Computed values

Within GGA-PBE, rhombohedral sodium bismuth sulfide [R3̄m, rhombohedral] (-0.5% biaxial strain in the (0001) plane) is found to have a strain along the (0001) plane normal of 0.403 %.
Within MACE-MPA-0 (machine-learned potential), BaCo2CN [Fmmm] (-1.5% biaxial strain in the (001) plane) is found to have a ΔE vs. the undeformed cell of 7.620 meV atom⁻¹ and a ⟨σ∥⟩ (tension positive) of -4.873 GPa.